Simulation summary

- tetragonal NiNbSi (space group #129): PBEsol bulk resistivity at room temperature 23.2 μΩ·cm
- AgCr4NiS8 (space group F-43m), on the lattice of AgCr4NiSe8: PET-OMat-S (machine-learned potential) lowest zone-centre optic mode frequency (negative when imaginary) 66.50 cm⁻¹